DFT results

r2SCAN gives Hf3ZrCo4Zn4 (Cm) an avg. distance from Zr to its 15 NNs of 2.958 Å and an avg. distance from Hf to its 15 NNs of 2.954 Å. r2SCAN gives HfZr3Ti4Al6 (#44) an avg. distance from Zr to its 15 NNs of 3.126 Å.